First-principles data

Calculations on W2Mo4Si3 in C2 with HSE06 yield a calculated VBM–CBM gap of 0.00 eV.
Calculations on Pt6Mg2B in Fm-3m with LAK yield a calculated VBM–CBM gap of 0.00 eV.
Calculations on CrAsS4 in C2/m with HSE06 yield a calculated VBM–CBM gap of 1.47 eV.
With LDA, we obtain for LiKS in P4/nmm a calculated VBM–CBM gap of 2.67 eV.
With r2SCAN, we obtain for the (10-10) TiTl2LiCl6 surface in R-3 (6.0 Å thick film) a calculated VBM–CBM gap of 0.73 eV.
Calculations on a (100) slab of Zn9Hf2Sc (thickness ≈ 8 Å, indices referred to the ordered cell) with HISS yield a calculated VBM–CBM gap of 0.00 eV.
With PBEsol, we obtain for HfVGe in Fmmm (remark: doubtful: it relaxed to a cell whose proportions differ from the given one's by over 8%) a calculated VBM–CBM gap of 0.00 eV.
Calculations on CuPdCa3 in P2_1/m with r2SCAN+SOC yield a calculated VBM–CBM gap of 0.00 eV.